Compound  Space group  Functional  Result
TaNb<sub>2</sub>S<sub>6</sub>  C2/m, #12  r2SCAN+rVV10  Ta 5d PDOS per atom integrated over occupied states 3.6; Nb 4d PDOS per atom integrated over occupied states 4.0; S 3p PDOS per atom integrated over occupied states 4.4; normalized first moment of the occupied S 3p projected density of states about E<sub>F</sub> -3.66 eV
Cr<sub>4</sub>ZnGaN<sub>2</sub>  P-6m2, #187  r2SCAN meta-GGA  Ga 4p PDOS per atom integrated over occupied states 2.3; normalized first moment of the occupied Ga 4p projected density of states about E<sub>F</sub> -4.04 eV; N 2p PDOS per atom integrated over occupied states 4.2; normalized first moment of the occupied N 2p projected density of states about E<sub>F</sub> -5.80 eV
KCoO<sub>2</sub>  I-42d, #122  r2SCAN+U  K 3p PDOS per atom integrated over occupied states 6.0; potassium 3p band centre (filled states only, valence band top at zero) -12.83 eV; Co 3d PDOS per atom integrated over occupied states 6.8; cobalt 3d band centre (filled states only, valence band top at zero) -4.55 eV; O 2p PDOS per atom integrated over occupied states 5.2; oxygen 2p band centre (filled states only, valence band top at zero) -2.69 eV
BaSe2  C2/m  r2SCAN+rVV10  Ba 5p PDOS per atom integrated over occupied states 6.0; barium 5p band centre (filled states only, valence band top at zero) -12.87 eV; Se 4p PDOS per atom integrated over occupied states 4.8; selenium 4p band centre (filled states only, valence band top at zero) -2.35 eV
Ag3SnP7  P21/m  r2SCAN meta-GGA  P 3p PDOS per atom integrated over occupied states 3.5; phosphorus 3p band centre (filled states only, valence band top at zero) -4.41 eV
AgNiInF6  P-31c  r2SCAN+U  Ag 4d PDOS per atom integrated over occupied states 10; silver 4d band centre (filled states only, valence band top at zero) -0.57 eV; Ni 3d PDOS per atom integrated over occupied states 8.1; nickel 3d band centre (filled states only, valence band top at zero) -2.95 eV; In 5s PDOS per atom integrated over occupied states 0.4; indium 5s band centre (filled states only, valence band top at zero) -6.70 eV
Ni<sub>2</sub>Pt<sub>2</sub>Cu  Immm, #71  r2SCAN meta-GGA  Ni 3d PDOS per atom integrated over occupied states 8.7; normalized first moment of the occupied Ni 3d projected density of states about E<sub>F</sub> -2.06 eV; Pt 5d PDOS per atom integrated over occupied states 9.1; normalized first moment of the occupied Pt 5d projected density of states about E<sub>F</sub> -3.51 eV; Cu 3d PDOS per atom integrated over occupied states 9.7; normalized first moment of the occupied Cu 3d projected density of states about E<sub>F</sub> -2.58 eV
CaLaFeVO<sub>6</sub>  P1, #1  r2SCAN+U  La 5d PDOS per atom integrated over occupied states 1.2; lanthanum 5d band centre (filled states only, valence band top at zero) -4.01 eV; La 4f PDOS per atom integrated over occupied states 0.2; lanthanum 4f band centre (filled states only, valence band top at zero) -3.01 eV; Fe 3d PDOS per atom integrated over occupied states 5.6; iron 3d band centre (filled states only, valence band top at zero) -6.46 eV
Ni<sub>5</sub>PtSn<sub>2</sub>  I4/mmm, #139  r2SCAN meta-GGA  Ni 3d PDOS per atom integrated over occupied states 8.9; normalized first moment of the occupied Ni 3d projected density of states about E<sub>F</sub> -1.62 eV; Pt 5d PDOS per atom integrated over occupied states 9.0; normalized first moment of the occupied Pt 5d projected density of states about E<sub>F</sub> -4.02 eV; Sn 5s PDOS per atom integrated over occupied states 1.5; normalized first moment of the occupied Sn 5s projected density of states about E<sub>F</sub> -8.44 eV
CaNi2Al10  Cmcm  r2SCAN meta-GGA  Ni 3d PDOS per atom integrated over occupied states 8.9; normalized first moment of the occupied Ni 3d projected density of states about E<sub>F</sub> -2.85 eV; Al 3p PDOS per atom integrated over occupied states 2.3; normalized first moment of the occupied Al 3p projected density of states about E<sub>F</sub> -4.43 eV
NbCuGe  I4/mmm  r2SCAN meta-GGA  Ge 4p PDOS per atom integrated over occupied states 3.1; normalized first moment of the occupied Ge 4p projected density of states about E<sub>F</sub> -4.29 eV
Y<sub>2</sub>NiCoO<sub>6</sub>  R-3, #148  r2SCAN+U  Y 4d PDOS per atom integrated over occupied states 1.2; yttrium 4d band centre (filled states only, valence band top at zero) -3.49 eV; Ni 3d PDOS per atom integrated over occupied states 8.1; nickel 3d band centre (filled states only, valence band top at zero) -3.13 eV; Co 3d PDOS per atom integrated over occupied states 6.9; cobalt 3d band centre (filled states only, valence band top at zero) -4.02 eV
Tl3PbPu2S6  C2/m  r2SCAN+rVV10  Pu 6d PDOS per atom integrated over occupied states 2.2; Pu 5f PDOS per atom integrated over occupied states 5.1; normalized first moment of the occupied Pu 5f projected density of states about E<sub>F</sub> -1.43 eV; S 3p PDOS per atom integrated over occupied states 4.5; normalized first moment of the occupied S 3p projected density of states about E<sub>F</sub> -2.79 eV
BaCu<sub>2</sub>Sb<sub>3</sub>  I4/mmm, #139  r2SCAN+rVV10  Ba 5p PDOS per atom integrated over occupied states 6.0; normalized first moment of the occupied Ba 5p projected density of states about E<sub>F</sub> -13.79 eV; Cu 3d PDOS per atom integrated over occupied states 9.8; normalized first moment of the occupied Cu 3d projected density of states about E<sub>F</sub> -3.17 eV; Sb 5s PDOS per atom integrated over occupied states 1.8; normalized first moment of the occupied Sb 5s projected density of states about E<sub>F</sub> -9.64 eV
La<sub>2</sub>PdPtAl<sub>2</sub>  Pmc2<sub>1</sub>, #26  r2SCAN meta-GGA  La 5d PDOS per atom integrated over occupied states 2.2; normalized first moment of the occupied La 5d projected density of states about E<sub>F</sub> -2.59 eV; La 4f PDOS per atom integrated over occupied states 0.2; normalized first moment of the occupied La 4f projected density of states about E<sub>F</sub> -2.18 eV; Pd 4d PDOS per atom integrated over occupied states 9.2; normalized first moment of the occupied Pd 4d projected density of states about E<sub>F</sub> -3.72 eV
YMg2Au4Al  R-3m  r2SCAN meta-GGA  Y 4d PDOS per atom integrated over occupied states 2.3; normalized first moment of the occupied Y 4d projected density of states about E<sub>F</sub> -2.44 eV; Au 5d PDOS per atom integrated over occupied states 9.7; normalized first moment of the occupied Au 5d projected density of states about E<sub>F</sub> -5.25 eV; Al 3p PDOS per atom integrated over occupied states 2.8; normalized first moment of the occupied Al 3p projected density of states about E<sub>F</sub> -4.20 eV
ThNiAl  P-62m, #189  r2SCAN meta-GGA  Th 6d PDOS per atom integrated over occupied states 3.0; normalized first moment of the occupied Th 6d projected density of states about E<sub>F</sub> -2.55 eV; Th 5f PDOS per atom integrated over occupied states 0.6; normalized first moment of the occupied Th 5f projected density of states about E<sub>F</sub> -1.61 eV; Ni 3d PDOS per atom integrated over occupied states 8.8; normalized first moment of the occupied Ni 3d projected density of states about E<sub>F</sub> -2.29 eV
Ba<sub>2</sub>Zn<sub>3</sub>Sn  Fmmm, #69  r2SCAN meta-GGA  Sn 5p PDOS per atom integrated over occupied states 4.3; normalized first moment of the occupied Sn 5p projected density of states about E<sub>F</sub> -1.66 eV
V12PtAl3  Pmmm  r2SCAN meta-GGA  V 3d PDOS per atom integrated over occupied states 4.0; normalized first moment of the occupied V 3d projected density of states about E<sub>F</sub> -1.47 eV; Pt 5d PDOS per atom integrated over occupied states 8.7; normalized first moment of the occupied Pt 5d projected density of states about E<sub>F</sub> -4.92 eV; Al 3p PDOS per atom integrated over occupied states 2.6; normalized first moment of the occupied Al 3p projected density of states about E<sub>F</sub> -2.65 eV
Y<sub>6</sub>Ge<sub>2</sub>SiSe<sub>3</sub>  C2/m, #12  r2SCAN+rVV10  Y 4d PDOS per atom integrated over occupied states 2.0; Ge 4s PDOS per atom integrated over occupied states 1.4; normalized first moment of the occupied Ge 4s projected density of states about E<sub>F</sub> -7.84 eV; Ge 4p PDOS per atom integrated over occupied states 3.3; normalized first moment of the occupied Ge 4p projected density of states about E<sub>F</sub> -1.36 eV; Si 3p PDOS per atom integrated over occupied states 3.3
Tl<sub>2</sub>SrThCl<sub>8</sub>  Pmmm, #47  r2SCAN+rVV10  Tl 6s PDOS per atom integrated over occupied states 2.0; thallium 6s band centre (filled states only, valence band top at zero) -2.87 eV; Tl 6p PDOS per atom integrated over occupied states 0.7; Th 6d PDOS per atom integrated over occupied states 1.9; Th 5f PDOS per atom integrated over occupied states 0.6; thorium 5f band centre (filled states only, valence band top at zero) -2.18 eV
Sm<sub>3</sub>IrO<sub>7</sub>  Pm, #6  r2SCAN meta-GGA  Sm 5d PDOS per atom integrated over occupied states 1.2; samarium 5d band centre (filled states only, valence band top at zero) -3.35 eV; Ir 5d PDOS per atom integrated over occupied states 6.3; iridium 5d band centre (filled states only, valence band top at zero) -4.35 eV; O 2p PDOS per atom integrated over occupied states 4.9; oxygen 2p band centre (filled states only, valence band top at zero) -3.09 eV
Y<sub>5</sub>Te<sub>4</sub>S  I4/mmm, #139  r2SCAN+rVV10  S 3p PDOS per atom integrated over occupied states 4.6; normalized first moment of the occupied S 3p projected density of states about E<sub>F</sub> -5.48 eV
AgBi2RuO6  R3  r2SCAN meta-GGA  Ag 4d PDOS per atom integrated over occupied states 9.8; silver 4d band centre (filled states only, valence band top at zero) -2.29 eV; Bi 6s PDOS per atom integrated over occupied states 1.8; bismuth 6s band centre (filled states only, valence band top at zero) -9.08 eV; Bi 6p PDOS per atom integrated over occupied states 1.3; bismuth 6p band centre (filled states only, valence band top at zero) -4.47 eV
PdAgAuSn<sub>2</sub>  P4/nmm, #129  r2SCAN meta-GGA  Pd 4d PDOS per atom integrated over occupied states 9.3; normalized first moment of the occupied Pd 4d projected density of states about E<sub>F</sub> -3.35 eV; Ag 4d PDOS per atom integrated over occupied states 9.9; normalized first moment of the occupied Ag 4d projected density of states about E<sub>F</sub> -4.57 eV; Au 5d PDOS per atom integrated over occupied states 9.6; normalized first moment of the occupied Au 5d projected density of states about E<sub>F</sub> -5.20 eV
YPd<sub>3</sub>Si<sub>2</sub>  C2/m, #12  r2SCAN meta-GGA  Y 4d PDOS per atom integrated over occupied states 2.0; normalized first moment of the occupied Y 4d projected density of states about E<sub>F</sub> -2.70 eV; Pd 4d PDOS per atom integrated over occupied states 9.2; normalized first moment of the occupied Pd 4d projected density of states about E<sub>F</sub> -3.87 eV; Si 3p PDOS per atom integrated over occupied states 2.9; normalized first moment of the occupied Si 3p projected density of states about E<sub>F</sub> -3.66 eV
Pt<sub>3</sub>AuAs<sub>8</sub>  R-3, #148  r2SCAN meta-GGA  As 4p PDOS per atom integrated over occupied states 3.4; normalized first moment of the occupied As 4p projected density of states about E<sub>F</sub> -4.30 eV
CaLa<sub>3</sub>Se<sub>4</sub>  Pm-3m, #221  r2SCAN+rVV10  La 5d PDOS per atom integrated over occupied states 2.2; La 4f PDOS per atom integrated over occupied states 0.2; normalized first moment of the occupied La 4f projected density of states about E<sub>F</sub> -2.49 eV; Se 4p PDOS per atom integrated over occupied states 4.6; normalized first moment of the occupied Se 4p projected density of states about E<sub>F</sub> -4.50 eV
NaGa(SeO<sub>4</sub>)<sub>2</sub>  C2/m, #12  r2SCAN meta-GGA  Ga 4s PDOS per atom integrated over occupied states 0.5; gallium 4s band centre (filled states only, valence band top at zero) -7.34 eV; Ga 4p PDOS per atom integrated over occupied states 0.8; gallium 4p band centre (filled states only, valence band top at zero) -5.43 eV; Se 4p PDOS per atom integrated over occupied states 1.4; selenium 4p band centre (filled states only, valence band top at zero) -5.53 eV
KMgInCl6  P-31c  r2SCAN+rVV10  K 3p PDOS per atom integrated over occupied states 6.0; potassium 3p band centre (filled states only, valence band top at zero) -10.77 eV; In 5s PDOS per atom integrated over occupied states 0.8; indium 5s band centre (filled states only, valence band top at zero) -5.71 eV; In 5p PDOS per atom integrated over occupied states 1.4; Cl 3p PDOS per atom integrated over occupied states 5.6
SrNi<sub>2</sub>Cu  R3m, #160  r2SCAN meta-GGA  Ni 3d PDOS per atom integrated over occupied states 9.0; normalized first moment of the occupied Ni 3d projected density of states about E<sub>F</sub> -1.69 eV; Cu 3d PDOS per atom integrated over occupied states 9.8; normalized first moment of the occupied Cu 3d projected density of states about E<sub>F</sub> -3.13 eV
Ca<sub>2</sub>Cu<sub>9</sub>Zn<sub>3</sub>  C222, #21  r2SCAN meta-GGA  Cu 3d PDOS per atom integrated over occupied states 9.8; normalized first moment of the occupied Cu 3d projected density of states about E<sub>F</sub> -3.09 eV; Zn 3d PDOS per atom integrated over occupied states 10; normalized first moment of the occupied Zn 3d projected density of states about E<sub>F</sub> -7.48 eV